Simulation summary

- Pt4Ho (010) surface (Cmmm): DFT-r2SCAN electron work function 5.21 eV
- SnZnCu2Se2S2 (Fmm2): r2SCAN, Reuss's bound at 300 K r2SCAN Reuss-averaged bulk modulus at 300 K 67.2 GPa
- A15 Nb3Si (Pm-3n), (111) surface: DFT-r2SCAN electron work function 3.75 eV
- CuLa2CsSe4 (Cmcm): DFT-HSE06 birefringence at 248 nm from the HSE06 band structure 0.379, n(248 nm, HSE06) 2.43
- UNi2Si2 (I4/mmm): DFT-r2SCAN shear modulus μ 76 GPa, elastic modulus (E) 195 GPa
- MgAg2GeTe4 (I-4): r2SCAN+rVV10 magnetic moment 0.00 μB/atom
- Ca2YSe3 (P-3m1): r2SCAN+rVV10, from the optical spectrum plasma frequency of the Drude term 3.29 eV
- Ti8C5 (R-3m): DFT-r2SCAN λ⟨ω²⟩ (r2SCAN, with any SOC correction) 417 meV², r2SCAN logarithmically averaged phonon energy ħω_log, with the spin-orbit coupling correction if any 38.9 meV
- SnCdCs2Te4 (I-42m): r2SCAN+rVV10 average volume per atom 38.8 Å³ per atom
- In3RbS5 (100) surface (P2/m): DFT-r2SCAN surface energy 0.38 J/m^2
- Mn2PbCl6 (11-22) surface (P-31m): r2SCAN+U+rVV10 surface energy 0.34 J/m^2
- PrCaSrSbO6 (-112) surface (P-1): DFT-r2SCAN (remark: 4f levels left out) ionization potential (IP) 5.51 eV
- Al2SiTe (I-42d): DFT-r2SCAN κph ∥ c (300 K, BTE, r2SCAN) 14.81 W/m·K
- In6TeO12 (R-3): r2SCAN+rVV10 computed Eg 1.92 eV
- MgZn3S4 (P3m1): DFT-r2SCAN mass density 3.57 g/cm^3, E_compound − E_competing phases 19 meV per atom, cohesive energy per atom 3.37 eV per atom
- wolframite-type manganese molybdate: r2SCAN+U mass density 5.20 g/cm^3, E_compound − E_competing phases -78 meV per atom; vs experimental value: MnMoO4 (C2/m): density = 4.05 g/cm³
- In2Ti6O (C2/m): DFT-r2SCAN formation energy -0.84 eV per atom
- CdHgMg2S4 (I-42m): AMSET without the carriers' screening of phonons (r2SCAN's bands fitted to HSE06's, with spin-orbit coupling) AMSET-calculated hole mobility μh at 600 K 4 cm2/V·s, p-type PF_max (AMSET, 600 K) 8.2 μW/(cm K²), Seebeck coefficient calculated with AMSET at 600 K and a hole concentration of 10¹⁹ cm⁻³ 494 uV/K, peak p-type ZT at 600 K with an assumed lattice thermal conductivity 0.35, AMSET-calculated p-type mobility at 600 K along the axis with the second-highest mobility 4 cm2/V·s, polar optical phonon scattering rate of holes in the pure crystal at 600 K 373.2 per ps
- GaSiTe (R-3m): DFT-r2SCAN electronic part of the relative permittivity at the r²SCAN level 9.25
- ZnMg3O4 (Pm-3m): DFT-HSE06 formation energy -2.46 eV per atom
- Ir3WTi4 (Im-3m): DFT-PBEsol Allen–Dynes log-average phonon frequency (SOC included) 14.0 meV, London magnetic penetration depth of the defect-free crystal with spin-orbit coupling (SOC) 68 nm, intrinsic coherence length ξ0 (SOC included) 59 nm, superconducting gap variation over the Fermi surface with SOC 60 %, λep⟨(ħω)²⟩ including spin–orbit effects 236 meV²
- CdPd2Ca2 (11-1) surface (C2/c): DFT-r2SCAN electron work function 3.14 eV
- GaZn2AgTe4 (I-42m): strained cells' stresses (r2SCAN+rVV10) longitudinal modulus used as AMSET input 79 GPa
- Nb4SiC3 MAX phase: G0W0@r2SCAN G0W0 electron lifetime at 2 eV 7.3 fs, G₀W₀ IMFP for 2 eV electrons 2.8 nm, G₀W₀ IMFP for 5 eV electrons 0.9 nm, quasihole lifetime at 2 eV from one-shot GW 8.8 fs, inelastic mean free path (IMFP) of 2 eV holes from G₀W₀ 4.3 nm